DFT results

compound  symmetry  case  functional  remark  result
intralayer B interstitial in free-standing monolayer 2H-MoS<sub>2</sub>  -  -  hybrid DFT (HSE06)  the same atoms are lower as another defect; such sites, shapes and spins missed their lab check  overall spin moment when the charge is -1 0.0 μB; nearest-neighbour B–Mo distance in charge state -1 2.09 angstrom; Bader charge of the B atom in charge state -1 0.30 e
free pair of neutral cadmium and osmium atoms  -  zero of energy at infinitely separated atoms, lowest electronic state obtained  scalar-relativistic PBE0  not checked against measurements  potential energy of interaction with the atoms 0.9 Å apart 438.8 eV; potential energy of interaction with the atoms 1 Å apart 273.1 eV
amorphous Si<sub>28</sub>B<sub>24</sub>N<sub>54</sub>C<sub>8</sub>H<sub>10</sub> cell representing SiBCN with 8 at.% H  -  reaction Si-N + HF → Si-F + H-N of one molecule with one Si-N bond, at one 1.67 Å bond picked as typical, with the attacked Si bonded to 3 N and 1 C, and the leaving N to 3 Si at angles of 124° and 140° to the bond, in the product  r2SCAN+rVV10  the glass is a bond-switching model; other bonds change too; the molecule falls apart with no barrier; the attacked bond doesn't fully break  attacked-Si Bader charge 3.04 e; net atomic charge of the leaving N from Bader analysis -2.04 e; Bader charge of the fluorine from the molecule -0.89 e; partial charge (Bader) on the transferred H 0.45 e
Langmuir–Hinshelwood step cyclo[C(C(CH)(CH<sub>2</sub>))CCHC(CH<sub>3</sub>)CHCH](a) + O(a) → cyclo[C(C(CH)(CH<sub>2</sub>))CCHC(CH<sub>2</sub>)CHCH](a) + OH(a) over Ru(10-15)  -  -  rev-vdW-DF2  -  stretched C-H bond length in the TS geometry (bond breaking) 1.46 angstrom; TS H···O distance (bond formation) 1.30 angstrom; rigid-slab imaginary frequency at the first-order saddle point, given as a positive number 1517 cm⁻¹; net Bader charge of the adsorbate at the transition state -1.89 e; zero-point energy contribution to the forward activation barrier -0.17 eV
gas-phase reaction Ta(CF3)F4 → TaF4 + CF3  -  -  CCSD(T)//PBE0-D3(BJ)  -  BDE at 298 K 258.5 kJ mol⁻¹
a-InGaO (In:Ga = 3:1)  -  O atom (bonded to 3 In; 2.58 Å from the defect) at interstitial H (charge -1; as H on metal; nearest metals In at 1.8 Å, In at 1.9 Å, Ga at 3.1 Å, In at 3.2 Å and In at 3.4 Å)  LAK on r2SCAN geometries  such values missed their lab check; a learned potential made the glass; usually not the lowest form at this charge; includes a lasting rearrangement of the glass  ¹⁷O quadrupole coupling C_Q (eQV_zz/h) -3.94 MHz
a-Al<sub>2</sub>O<sub>3</sub> with a surface OH coverage of 7.2 per nm²  -  reaction Mo(CO)6 → Mo(CO)5* + CO at a full inhibitor layer of butyltrihydroxysilane (bound by Si(nBu)(OH)3 + OH* → SiC4H11O3* + H2O; 3.6 per nm²), less one molecule per cell,, supercell area of 1.11 nm²  optB88-vdW//r2SCAN+rVV10  not checked against measurements; one patch of a glass that a learned potential made; the slab has a lower form  E<sub>TS</sub> relative to the separated reactants 1.39 eV; E<sub>TS</sub> − E<sub>IS</sub>, with the adsorbed state as initial state (IS) 2.32 eV; energy of the adsorbed products relative to the separated reactants 1.37 eV; ΔE<sub>rxn</sub> (separated reactants → separated products) 0.80 eV
gaseous NbO2⁻  -  singlet, anion of: niobium dioxide  ωB97X-D3(BJ)  -  distance from the niobium centre to a ligand oxygen atom 1.728 angstrom; O–Nb–O interatomic angle 108 deg
4H-CSi  #186  In substitutional on Si (In<sub>Si</sub>), 4H polytype, charge 0, spin 1/2, on the hexagonal site of Si, about C1 symmetry, nucleus: C with 3 Si at 1.85 to 1.86 Å and 1 In at 2.18 Å, with the most spin  hybrid DFT (HSE06)  -  isotropic HFCC for ¹³C 28.1 MHz; anisotropic ¹³C HFC A<sub>aniso</sub> (A∥ = A<sub>iso</sub> + 2A_aniso) 30.4 MHz; net spin within the atom's Voronoi cell 0.312 electrons; s-orbital spin population in the atom's PAW sphere 0.010 electrons; p-orbital spin population in the atom's PAW sphere 0.172 electrons
amorphous In-Ga-Zn-O (In:Ga:Zn = 2:3:1)  -  In atom (neighbours O at 2.08, 2.09, 2.11, 2.16 and 2.17 Å; nearest metal Ga at 3.10 Å; 4.34 Å from the defect) at an O vacancy (charge +1; the missing O was bonded to 2 In and 1 Ga; nearest metals Ga at 1.8 Å, In at 2.5 Å, In at 2.5 Å, Zn at 2.9 Å and Ga at 3.0 Å)  DFT (r2SCAN)  a learned potential made the glass; it may ionize in a larger cell; this form is never the stable one in HSE06  s-orbital spin population in the atom's PAW sphere 0.004 electrons; p-orbital spin population in the atom's PAW sphere 0.001 electrons; d-orbital spin population in the atom's PAW sphere 0.000 electrons
MoN  #62  Ni substitutional on N (Ni<sub>N</sub>), chemical-potential range limited by precipitation of the pure elements or by vacancies forming spontaneously, without other compounds as competing phases  DFT (r2SCAN)  not checked against measurements; the perfect host can distort, which makes this less sure  E<sub>sol</sub>(Ni), Mo-rich, μ_Ni = E<sub>bulk</sub>(Ni) 3.24 eV; E<sub>sol</sub>(Ni), N-rich, μ_Ni = E<sub>bulk</sub>(Ni) 4.26 eV
one Hf atom on free-standing graphene with a divacancy whose 4 rim atoms are replaced by N and O in turn  -  -  RPBE on r2SCAN+rVV10 geometries  the same calculation in r2SCAN+rVV10 missed its lab check  E<sub>bind</sub> at the most favourable binding site, free-atom reference, positive when bound 6.77 eV; transition-state energy relative to the isolated atom, for passage through the sheet -3.82 eV; relative energy of the deepest site (zero: adatom on pristine sheet) -5.88 eV; energy relative to an adatom on the pristine sheet at the transition state for passing through -2.94 eV
clean W(110)  -  reaction MoCl5 → MoCl4* + Cl* at a full inhibitor layer of trimethylamine (bound by NMe3 → C3H8N* + ½ H2; 3.4 per nm²), supercell area of 1.48 nm²  r2SCAN+rVV10  not checked against measurements  E<sub>TS</sub> relative to the separated reactants -3.48 eV; E<sub>TS</sub> − E<sub>IS</sub>, with the adsorbed state as initial state (IS) 0.27 eV; increase in TS energy caused by the inhibitor, relative to the uninhibited surface, each at its best site 3.28 eV; energy of the adsorbed products relative to the separated reactants -3.55 eV
amorphous Si<sub>3</sub>N<sub>4</sub> with 4.3×10¹⁴ cm⁻² NH<sub>2</sub> and 4.3×10¹⁴ cm⁻² NH  -  reaction N-H* + Mo(NtBu)2(NMe2)2 → N-Mo(NtBu)2(NMe2)* + HNMe2 (Mo(NtBu)2(NMe2)2 = bis(tert-butylimido)bis(dimethylamido)molybdenum) at a full inhibitor layer of butanal (bound by butanal → C4H8O*; 0.9 per nm²), lateral cell area 1.16 nm², under 10 Pa of gas  transition-state theory on r2SCAN+rVV10  not checked against measurements; crowded by its periodic images; its edge-sharing tetrahedra may be unusually reactive; one patch of a glass that a learned potential made; the slab has a lower form; with estimated vibrations  log10(net TOF / s⁻¹) at 150 °C, without competing reactions 0.1; log10(net TOF / s⁻¹) at 250 °C, without competing reactions -0.8; log10(net TOF / s⁻¹) at 350 °C, without competing reactions -1.3
amorphous In-Ga-Zn-O (In:Ga:Zn = 2:1:3)  -  Zn atom (neighbours O at 1.90, 1.95 and 1.96 Å; nearest metal Ga at 2.88 Å; 1.91 Å from the defect) at an O vacancy (charge +1; the missing O was bonded to 1 Ga and 3 Zn; nearest metals Ga at 1.8 Å, Zn at 1.9 Å, Zn at 2.4 Å, Zn at 2.4 Å and Zn at 3.3 Å)  DFT (r2SCAN)  a learned potential made the glass; it may ionize in a larger cell; this form is never the stable one in HSE06  s-orbital spin population in the atom's PAW sphere 0.029 electrons; p-orbital spin population in the atom's PAW sphere 0.038 electrons; d-orbital spin population in the atom's PAW sphere 0.011 electrons
AlRh  #221  Cu randomly substituted for Al, 2.8 defects per 100 lattice sites, i.e. 6% of the Al sublattice  DFT (PBEsol)  -  N(E<sub>F</sub>) 0.15 states/(eV atom)
gaseous Al(NEt2)  -  name: (diethylamido)aluminium  binary-encounter-Bethe (BEB) theory on Hartree-Fock orbitals with an ωB97M-V threshold  not checked against measurements  total electron-impact ionization cross section at 8 eV 0.0377 Å²; total electron-impact ionization cross section at 10 eV 0.913 Å²; total electron-impact ionization cross section at 12 eV 1.89 Å²; total electron-impact ionization cross section at 15 eV 3.50 Å²; total electron-impact ionization cross section at 20 eV 6.99 Å²; total electron-impact ionization cross section at 30 eV 11.9 Å²
reaction CCHCHC* → CHCHC* + C* on Mo/Si-terminated tetragonal MoSi2(110)  -  -  rev-vdW-DF2  this method missed its lab check; the surface itself rearranges; a much lower path may exist  forward barrier E<sub>a</sub>,fwd, referenced to the adsorbed reactant 2.00 eV
2H-WSe2  P63/mmc  Mo on W's site  r2SCAN+rVV10 with HSE06 band edges  a further charge may be stable  only thermodynamically stable charge state 0.00 e
the reaction SiHCl3* → SiCl3* + H* on Ru/Si-terminated CsCl-type RuSi(110)  -  -  harmonic transition-state theory on optB88-vdW//rev-vdW-DF2  the same calculation in rev-vdW-DF2 missed its lab check on barriers; the path may rise further; it probably has a faster way to split; only an estimate, as no saddle converged  log10(k<sub>f</sub>/s⁻¹) at 200 °C 12.2; log10(k<sub>f</sub>/s⁻¹) at 300 °C 12.2; log10(k<sub>f</sub>/s⁻¹) at 400 °C 12.2; 300 °C reverse rate constant per site at unit coverages, log10(k/s⁻¹) 1.6; log10 of the reactive uptake coefficient per gas-surface collision at T = 300 °C -0.6
gas-phase ion-pair formation e⁻ + Me2S2 → CH3SS⁻ + CH3⁺ + e⁻  -  parent molecule: dimethyl disulfide  CCSD(T)//ωB97X-D3(BJ)  not checked against measurements  thermodynamic energy threshold E<sub>thr</sub> at 0 K 10.53 eV
antipolar orthorhombic (Pbca) ZrO2 with Mg on 3.12% of the cation sites and compensating vacancies on 1.56% of the O sites  -  clamped to the polar phase's (111) plane at +2% biaxial strain, in its own lowest orientation, one quasi-random Zr31MgO63 cell  HSE06 on r2SCAN+rVV10 geometries  not checked against measurements  calculated band-gap energy (counting any defect levels) 5.1 eV
SiO<sub>2</sub> (amorphous, Si-CH<sub>3</sub> coverage 4.1 nm⁻²)  -  surface O atom (bonded to 2 Si; 2.9 Å below the adsorbate-free surface's top heavy atom) beside reacted acetylacetone (enol) (turned into C6H11O2 (with CH3 from the slab, on Si)), adsorbed at an areal density of 0.69/nm²  r2SCAN+rVV10  one small patch, and a learned potential made the glass; other products may be lower  d_O-Si 1.61 angstrom
formation of Mo* and cyclo[CCHCHCHCHCH]* from Mo(cyclo[CCHCHCHCHCH])* on the Mo<sub>3</sub>Si(110) surface terminated by Si atoms  -  -  harmonic transition-state theory on optB88-vdW//rev-vdW-DF2  the same calculation in rev-vdW-DF2 missed its lab check on barriers; no saddle was found on the path  log10(k<sub>f</sub>/s⁻¹) at 200 °C -0.6; log10(k<sub>f</sub>/s⁻¹) at 300 °C 2.0; log10(k<sub>f</sub>/s⁻¹) at 400 °C 3.9; 300 °C reverse rate constant per site at unit coverages, log10(k/s⁻¹) 13.1